DFT results

otherwise adsorbate-free GaN(10-10) surface, reaction NH3(g) + CH3* → NH2* + CH4(g) (exchange with a surface group; the molecule's H atom bonds to the surface group's C atom, and the rest of the molecule stays on the surface) at a surface B atom next to N, H on an adjacent N, 1.32 nm² surface cell by r2SCAN+rVV10 → Bader charge of the reacting B atom at the transition state 2.15 e, Bader charge of the reacting C atom at the transition state -0.41 e, Bader charge of the reacting N atom at the transition state -1.25 e, Bader charge of the reacting H atom at the transition state 0.38 e